Calculated properties

r2SCAN+rVV10 predicts that triclinic Hg$_8$Zn$_3$TiTe$_{12}$ (P1) has a shear modulus of 15 GPa and a Young's modulus E of 40 GPa.
DFT (r2SCAN) gives hexagonal BaSn$_3$O$_4$ (P$\bar{6}$2c) a shear modulus of 23 GPa and a Young's modulus E of 58 GPa.
r2SCAN+U gives tetragonal V$_2$WO$_6$ (P4$_2$/mnm) a shear modulus of 100 GPa and a Young's modulus E of 261 GPa.
DFT (r2SCAN) gives rhombohedral Mo$_6$Co$_7$ (R$\bar{3}$m) a shear modulus of 84 GPa and a Young's modulus E of 226 GPa.
DFT (r2SCAN) gives tetragonal Zn$_2$HfO$_4$ (P4$_1$22) a shear modulus of 60 GPa and a Young's modulus E of 161 GPa.
DFT (r2SCAN) predicts that orthorhombic AgZr<sub>3</sub>N (Cmcm) has a shear modulus of 65 GPa and a Young's modulus E of 169 GPa.
DFT (r2SCAN) gives monoclinic Ti$_6$O$_7$ (C2/m) a shear modulus of 97 GPa and a Young's modulus E of 252 GPa.
DFT (r2SCAN) predicts that Ta3MoN2 (P4mm) has a shear modulus of 148 GPa and a Young's modulus E of 384 GPa.
DFT (r2SCAN) gives orthorhombic TbY$_2$Ni (Pnma) a shear modulus of 19 GPa and a Young's modulus E of 50 GPa.
DFT (r2SCAN) gives triclinic Cu$_2$ZnSnTe$_2$Se$_2$ (P1) a shear modulus of 26 GPa and a Young's modulus E of 67 GPa.
r2SCAN+U gives trigonal ZnMnTeO$_6$ (P$\bar{3}$1c) a shear modulus of 67 GPa and a Young's modulus E of 174 GPa.
DFT (PBEsol) gives hexagonal Ti$_3$GaC$_2$ (P6$_3$/mmc) a shear modulus of 135 GPa and a Young's modulus E of 321 GPa.